crystal  symmetry  case  functional  remark  surface energy per unit area [J m⁻²]
RhPtNi2(110) surface  P4mm  film 5.7 angstroms in thickness  r2SCAN meta-GGA  doubtful: it includes the strain energy of another functional's geometry  2.3
CuFeSb  P4/nmm  (100) surface, 3.8 Å film  PET-OMat-S (machine-learned potential)  -  0.9
V2Mo2C3(001) surface  C2/m  film 10.2 angstroms in thickness  DFT (PBEsol)  -  2.6
HfCuGe2(100) surface  P4/nmm  film 9.4 angstroms in thickness  vdW-DF3-opt1  doubtful: it includes the strain energy of another functional's geometry  1.9
Cs2UBr6  Fm-3m  (111) surface, 12.7 Å film  PET-OMat-S (machine-learned potential)  -  0.0
YPt2Cu(100) surface  I4/mmm  film 6.1 angstroms in thickness  DFT (PBEsol)  -  1.7
VIr2Al8(001) surface  Immm  film 16.6 angstroms in thickness  DFT (PBEsol)  -  2.1
La5In3  I4/mcm  (101) surface, 5.5 Å film  HSE06 hybrid DFT  doubtful: it includes the strain energy of another functional's geometry  0.8